We ran PBEsol on a S-on-N substitution (site 3 of 3) in magnesium lanthanum niobium nitride (Mg₂LaNbN₄) (space group Pmn2₁) (1/16 substitution) and found that its total magnetic moment per cell is 0.933 Bohr magnetons and its max. atomic spin moment m_s is 0.173 Bohr magnetons.
When a Re-on-In substitution (site 2 of 2) in epsilon-indium(II) selenide (1/16 substitution) is calculated with r²SCAN+D3(BJ) (remark: doubtful), the total magnetic moment per cell is 0.000 Bohr magnetons and the max. atomic spin moment m_s is 0.000 Bohr magnetons.
We ran HSE06 on a neutral Al-on-Sb antisite defect (site 2 of 2) in Al₄AsPSb₂ (space group R3m) (supercell of 32 atoms) (remark: doubtful) and found that its total magnetic moment per cell is 0.500 Bohr magnetons and its max. atomic spin moment m_s is 0.049 Bohr magnetons.
We ran PBEsol on a Fe-on-Ga substitution (site 2 of 5) in Al₃Ga₅N₇P (space group P3m1) (6.67% Fe substitution) (remark: doubtful: the moment doesn't fit the electron count, so bands are partly filled on this k-mesh) and found that its total magnetic moment per cell is 4.208 Bohr magnetons and its max. atomic spin moment m_s is 3.378 Bohr magnetons.
We ran BEEF-vdW on Cu substituting for Cd (site 5 of 7) in Cd7Se6Te (space group R3m) (1 in 21) (remark: doubtful) and found that its total magnetic moment per cell is 0.400 Bohr magnetons and its max. atomic spin moment m_s is 0.080 Bohr magnetons.
When an In-on-Mg substitution (site 1 of 2) in β-magnesium molybdate (1/4 substitution) is calculated with TASK, the total magnetic moment per cell is 1 Bohr magnetons and the max. atomic spin moment m_s is 0.385 Bohr magnetons.
When a Te-on-Bi substitution in tristrontium dibismuthide (space group R3̄) (16.7% Te substitution) is calculated with SCAN+rVV10, the total magnetic moment per cell is 0.978 Bohr magnetons and the max. atomic spin moment m_s is 0.024 Bohr magnetons.
We ran PBEsol on W substituting for Ti in pyrochlore Lu2Ti2O7 (space group Fd-3m) (1 in 8) (remark: doubtful: the moment doesn't fit the electron count, so bands are partly filled on this k-mesh) and found that its total magnetic moment per cell is 1.077 Bohr magnetons and its max. atomic spin moment m_s is 0.486 Bohr magnetons.
We ran PBEsol+SOC on a neutral vacant Cu site in Cu₂H₃KO₁₀Se₂ (space group C2/m) (supercell of 36 atoms) and found that its total magnetic moment per cell is 0.996 Bohr magnetons, its max. atomic spin moment m_s is 0.588 Bohr magnetons and its magnitude of the largest atomic orbital magnetic moment is 0.064 Bohr magnetons.
When a Mn-on-Cu substitution in intermetallic IrCuAl₆ (space group P4/mmm) (1/4 substitution) is calculated with HSE06 (remark: doubtful), the total magnetic moment per cell is 3.75 Bohr magnetons.
When a Cl-on-Se substitution in potassium silver vanadium selenide (K₂AgVSe₄) (space group Fddd) (1/16 substitution) is calculated with r²SCAN+rVV10, the total magnetic moment per cell is 1 Bohr magnetons and the max. atomic spin moment m_s is 1.029 Bohr magnetons.
When Zr substituting for Sc (site 1 of 3) in Sc2S3 (space group R-3) (1 in 12) is calculated with r²SCAN, the total magnetic moment per cell is 1 Bohr magnetons and the max. atomic spin moment m_s is 0.344 Bohr magnetons.
When a Ge-on-W substitution in scheelite-type barium tungsten oxide (space group I4₁/a) (25% Ge substitution) is calculated with LDA, the total magnetic moment per cell is 2 Bohr magnetons and the max. atomic spin moment m_s is 0.445 Bohr magnetons.
When As substituting for O in rutile SnO2 (space group P42/mnm) (6.25% As) is calculated with PBEsol+SOC, the total magnetic moment per cell is 0.924 Bohr magnetons, the max. atomic spin moment m_s is 0.341 Bohr magnetons and the magnitude of the largest atomic orbital magnetic moment is 0.006 Bohr magnetons.
When neutral O in an interstitial position in francium copper sulfide (FrCu₃S₂) (space group P3̄m1) (supercell of 36 atoms) is calculated with mBEEF, the total magnetic moment per cell is 1.943 Bohr magnetons and the max. atomic spin moment m_s is 0.442 Bohr magnetons.
We ran r²SCAN+rVV10 on a Cd-on-Ga substitution (site 4 of 4) in Al₂BGa₄P₇ (space group R3m) (1/16 substitution) (remark: doubtful: the moment doesn't fit the electron count, so bands are partly filled on this k-mesh) and found that its total magnetic moment per cell is 0.556 Bohr magnetons and its max. atomic spin moment m_s is 0.097 Bohr magnetons.